Simulation summary

Calculations on an In atom (neighbours O at 2.02, 2.04, 2.29, 2.30 and 2.31 Å; nearest metal Zn at 3.11 Å; 5.12 Å from the defect) at an O vacancy with one H 2.7 Å away (charge 0; as H on metal; the missing O was bonded to 3 In; the metals nearest to the vacant site are In at 1.7 Å, Zn at 2.4 Å, In at 2.5 Å, Zn at 2.5 Å and Zn at 3.2 Å) in amorphous ternary oxide containing indium and zinc in a mole ratio of 2 to 1 with LAK on r2SCAN geometries (remark: not checked against measurements; a learned potential made the glass; the structure isn't a minimum in HSE06; it may ionize in a larger cell; the isotropic part lacks core polarization; this form is never the stable one in HSE06) yield an isotropic hyperfine interaction with the indium-115 nucleus of 17.2 MHz, a principal ¹¹⁵In hyperfine coupling constant of least magnitude of 16.7 MHz, a second-strongest principal hyperfine coupling to the indium-115 nucleus of 16.9 MHz and a largest-magnitude principal value of the ¹¹⁵In hyperfine tensor of 17.9 MHz.